First-principles data

## HgAl2Te4 [P-42m]
DFT (r2SCAN) results
volume: 32.9 Å³ per atom